DFT results

* C11H12CoN2O4 (No. 2): r²SCAN+rVV10 me* 18.00 m₀
* C8H14CdO12 (No. 2): r²SCAN+rVV10 me* 6.80 m₀
* kalsilite (KAlSiO4) (No. 173): r²SCAN me* 0.51 m₀
* KC6HO4Cl2·2H2O (No. 14): r²SCAN+rVV10 me* 2.60 m₀